Simulation summary

With ωB97M-V//r2SCAN+rVV10, we obtain for the reaction Zr* + F* + Si(CH3)3(OCH3)(g) → Zr(OCH3)* + SiF(CH3)3(g) at a top Zr atom (originally bonded to 6 F; already out on the surface, 6.4 Å from its lattice site) on fluorinated monoclinic ZrO2(-111), with 18.0 F per nm² (in a rebuilt form of the surface, 1.33 nm² cell) (remark: not checked against measurements; includes a rearrangement of the surface; the surface has many rebuilt forms, and lower ones may exist; the surface is metastable, as it has a lower form) a reaction energy of the ligand's uptake of -0.50 eV.
Calculations on (CH3)3CNH2 adsorbed on CH3-precovered Ru(0001) with 5.9 CH3 per nm² (surface cell area 1.02 nm²) with r2SCAN+rVV10//rev-vdW-DF2 (remark: the same calculation in rev-vdW-DF2 missed its lab check on clean surfaces) yield an adsorption energy (negative if bound) of -0.84 eV and a change in adsorption energy from the clean surface (positive if weaker) of 0.81 eV.
With LAK ΔSCF on r2SCAN geometries, we obtain for an O atom (bonded to 4 Hf at 2.14 to 2.25 Å; 3.6 Å from the defect's centre; 4.2 Å into the monoclinic HfO2(010) from the electrode's outer plane) at F on O's site (2.4 Å into the monoclinic HfO2(010) from the electrode's outer plane) in a stack of m-HfO2(010) between Pt(111) electrodes (remark: atoms' shifts narrowly missed their lab check; one small model of the interface; the shift's zero is unsure by a few tenths of an eV) a core-level O 1s binding-energy shift (relative to the mean line 3 to 5.5 Å from the metal in the monoclinic HfO2(010) without the defect) of 0.13 eV.
Calculations on aluminum-site zirconium paired with aluminum-site zirconium in wurtzite aluminum nitride (minimum-energy configuration at every charge state) with HSE06 (remark: not checked against measurements) yield a lowest principal value of the elastic dipole (positive if it expands the crystal) (charge +1, Fermi level at the valence band top) of 20.8 eV, a middle principal value of the elastic dipole (positive if it expands the crystal) (charge +1, Fermi level at the valence band top) of 25.2 eV and a highest principal value of the elastic dipole (positive if it expands the crystal) (charge +1, Fermi level at the valence band top) of 25.8 eV.
With PBEsol with a finer k-mesh on r2SCAN+rVV10 geometries, we obtain for (001)-oriented polar orthorhombic ZrO2 (space group Pca2_1) between short-circuited (110)-oriented molybdenum electrodes (8 cation planes thick, bcc Mo strained to fit the film, abrupt single-domain model, polarization counted from cubic fluorite, with 1/2 O removed and 1/2 F added for each outermost cation at its top interface, polarized away from the top interface) (remark: the same calculation in HSE06 missed its lab check) an electron barrier (interface that the polarization points away from) of 1.18 eV, an electron barrier (interface that the polarization points toward) of 1.22 eV, a hole barrier (interface that the polarization points away from) of 2.67 eV and a hole barrier (interface that the polarization points toward) of 2.63 eV.
Calculations on DMA/ZrN(100), bare surface (molecular adsorption, coverage 0.73 nm⁻²) with rev-vdW-DF2 (remark: the same calculation in r2SCAN+rVV10 missed its lab check) yield an adsorption energy (negative if bound) of -1.11 eV.
With HSE06, we obtain for yttrium-site aluminum paired with oxygen-site nitrogen in C-type yttria (q = +2, S = 1/2, 6-fold coordinated Y site with a mean O–Y distance of 2.28 Å, approximate C1 symmetry) a net spin on all the Al atoms of 0.00 electrons, a net spin on all the N atoms of 0.77 electrons, a net spin on all the O atoms of 0.23 electrons and a net spin on all the Y atoms of 0.00 electrons.
With r2SCAN+rVV10, we obtain for Sc/P co-doped tetragonal Hf0.5Zr0.5O2 (P42/nmc) with 9.38% Sc and 9.38% P on the cation sites (zero stress, one Hf13Zr13Sc3P3O64 special quasirandom structure (SQS)) (remark: the tetragonal cell is distorted, and is tetragonal only on average) a mean Bader charge of Sc of 2.14 e, a mean Bader charge of Hf of 2.73 e, a mean Bader charge of Zr of 2.69 e, a mean Bader charge of P of 3.87 e and a mean Bader charge of O of -1.38 e.
With collision-limit rate theory on r2SCAN-D4//ωB97X-D3(BJ), we obtain for the gas-phase ligand exchange HfHCl3 + BH3 → HfH2Cl2 + BH2Cl (remark: not checked against measurements; no saddle was found, and the real rate may be far lower; the pair may be trapped as a complex) a log10 of an upper bound on the rate constant in cm³ molecule⁻¹ s⁻¹ (100 °C, high-pressure limit) of -24.4, a log10 of an upper bound on the rate constant in cm³ molecule⁻¹ s⁻¹ (200 °C, high-pressure limit) of -20.9, a log10 of an upper bound on the rate constant in cm³ molecule⁻¹ s⁻¹ (300 °C, high-pressure limit) of -18.7 and a log10 of an upper bound on the rate constant in cm³ molecule⁻¹ s⁻¹ (400 °C, high-pressure limit) of -17.1.
With G0W0@ωB97X-D3(BJ)//ωB97X-D3(BJ), we obtain for gaseous MoMe(CO) (name: carbonyl(methyl)molybdenum) (remark: not checked against measurements) a binding energy of occupied level 7 (counted from the highest, with levels of like energy grouped) of 15.3 eV, a binding energy of occupied level 8 (counted from the highest, with levels of like energy grouped) of 15.9 eV, a binding energy of occupied level 9 (counted from the highest, with levels of like energy grouped) of 16.3 eV, a binding energy of occupied level 10 (counted from the highest, with levels of like energy grouped) of 16.7 eV, a binding energy of occupied level 11 (counted from the highest, with levels of like energy grouped) of 19.6 eV and a binding energy of occupied level 12 (counted from the highest, with levels of like energy grouped) of 20.7 eV.
With PBE0-D3(BJ) on r2SCAN+rVV10 geometries, we obtain for the reaction Ta-N + H2S → Ta-SH + H-N of one molecule with one Ta-N bond in amorphous phase of Ta3N5 (2-bond average, typical sites) (remark: the same calculation in r2SCAN+rVV10 missed its lab check on reaction energies; a learned potential made the glass; the search is unsure in glasses with a metal; many such bonds gave no path; at some sites the attacked bond doesn't fully break; at some sites it includes a lasting rearrangement of the glass) a reaction energy (from the free gas and the empty glass, negative if favourable) of 0.24 eV.
Calculations on the surface reaction CH3OH_ads → CH2OH_ads + H_ads on Ir(111) with 7.8 × 10¹⁴ cm⁻² of preadsorbed Cl (surface cell area 1.03 nm²) with rev-vdW-DF2 (remark: this method missed its lab check on clean surfaces' barriers; the layer rearranges into a higher form than its reference, and a lower one may exist; the barrier may be too high, as the path starts above the reactants' lowest state; the search may have missed a lower arrangement of the layer) yield an activation barrier from the adsorbed reactant of 1.08 eV and a reverse activation barrier from the separately adsorbed products of 0.57 eV.
Calculations on the gas-phase abstraction YCl3 + CH3 → YCl2 + CH3Cl with ωB97X-D3(BJ) yield a Y-Cl distance (reacting bond in the first reactant) of 2.43 Å, a Y-Cl Mayer bond order (reacting bond in the first reactant) of 1.02 and a Hirshfeld charge on the Y in the first reactant of 0.87 e.
Calculations on the aqueous cleavage of the Si-Si bond of SiF-Si at a corner of a ten-atom cage cut from silicon and capped with H, as on a (111) face (a cluster model of silicon) by acid hydrolysis with H3O⁺ (3 further explicit waters, etchant at 1 mol/L, associative path) with PBE0-D3(BJ)/SMD//B3LYP-D4 (remark: this method missed its lab check; rough, as its top isn't a saddle; a lower path may exist; probably too high, as the hydronium must stay beside the bond) yield a Gibbs energy barrier at 25 °C (largest rise from the reactants or any minimum reached first) of 165.9 kJ/mol and a log10 of the Eyring rate per bond in s⁻¹ (25 °C, 1 mol/L of etchant) of -16.3.
Calculations on a Zn atom (bonded to 4 O; 2.91 Å from the defect) at an O vacancy with one H 3.7 Å away (charge +1; as H on metal; the missing O was bonded to 3 In and 1 Zn; the metals nearest to the vacant site are Zn at 1.6 Å, In at 2.1 Å, In at 2.6 Å, Zn at 3.0 Å and In at 3.0 Å) in amorphous 5:1:3 indium-gallium-zinc oxide with r2SCAN (remark: not checked against measurements; a learned potential made the glass; without the cell's charged background, about 0.2 eV higher per unit of positive charge; with the core hole its sign may differ) yield an initial-state Zn 1s binding-energy shift (relative to its element's mean in the defect-free film) of -0.04 eV and an initial-state Zn 1s binding-energy shift (relative to the same atom without the defect) of 0.13 eV.
With transition-state theory on r2SCAN+rVV10, we obtain for the reaction O-H* + InMe3 → O-InMe2* + CH4 (first ligand exchange) on Si0.5Ge0.5(100) with OH-terminated Si and H-terminated Ge on every dimer, on alternate sides of the row (1.22 nm² surface cell) (remark: this method missed its lab check on barriers; one random arrangement of the alloy) a log10 of the rate of crossing the barrier in s⁻¹ (from the gas at 1 Torr, per free site, 100 °C) of 3.8, a log10 of the rate of crossing the barrier in s⁻¹ (from the gas at 1 Torr, per free site, 200 °C) of 2.8, a log10 of the rate of crossing the barrier in s⁻¹ (from the gas at 1 Torr, per free site, 300 °C) of 2.2, a log10 of the rate of crossing the barrier in s⁻¹ (from the gas at 1 Torr, per free site, 400 °C) of 1.8, a log10 of the rate constant of crossing the barrier in s⁻¹ (from the adsorbed state, 100 °C) of 4.3 and a log10 of the rate constant of crossing the barrier in s⁻¹ (from the adsorbed state, 200 °C) of 6.1.